tetragonal intermetallic WCoCuAl (P4mm, No. 99), (110) face, d_slab = 3.9 Å
functional: LDA
net magnetization: 0.19 μB per atom

FeSb2 (Pnnm), (001) surface, 8.3 Å film
functional: PBEsol
net magnetization: 0.53 μB per atom

L10 NiFe (P4/mmm)
functional: PBEsol
net magnetization: 1.60 μB per atom
measured: Fe0.5Ni0.5 (alloy, Fm-3m): saturation moment per atom = 1.56 μB (single crystal, 300 K, disordered, volume magnetization)

Co2SiO4 (Fd-3m)
functional: PBE
net magnetization: 0.86 μB per atom

rhombohedral intermetallic Co2PtNi2 (R3m, No. 160), (11-20) face, d_slab = 5.1 Å
functional: r²SCAN
net magnetization: 1.15 μB per atom

tetragonal titanium vanadium oxide TiVO4 (I-4m2, No. 119)
functional: PBE
net magnetization: 0.16 μB per atom

MnNi2, (110) film, about 8 Å thick
functional: WC
net magnetization: 1.57 μB per atom

tetragonal WMoP2O10 (P4mm, No. 99)
functional: r²SCAN
net magnetization: 0.10 μB per atom

NiAs-type chromium monotelluride, (10-10) face, d_slab = 3.5 Å
functional: LDA
net magnetization: 1.97 μB per atom

face-centered cubic cobalt
functional: r²SCAN
net magnetization: 1.86 μB per atom
measured: saturation moment per atom = 1.7 μB (close-packed cubic)

CrAu3 (Pm-3m), (111) surface, 4.7 Å film
functional: r²SCAN
net magnetization: 1.14 μB per atom

monoclinic intermetallic PdNi5 (C2/m, No. 12), (100) face, d_slab = 15.1 Å
functional: PBE
net magnetization: 0.63 μB per atom

CrI3 (P3112), sheet, 2 layers
functional: PBE+D3(BJ)
net magnetization: 0.75 μB per atom

trigonal CoCl2 (cobalt(II) chloride) (P-3m1, No. 164), nanosheet, layer count 2
functional: TPSS
net magnetization: 1.00 μB per atom

B2 RhMn, (110) face, d_slab = 12.7 Å
functional: r²SCAN+rVV10
net magnetization: 2.21 μB per atom

rhombohedral intermetallic CoCu3 (R-3m, No. 166), (11-20) face, d_slab = 7.5 Å
functional: PBEsol
net magnetization: 0.41 μB per atom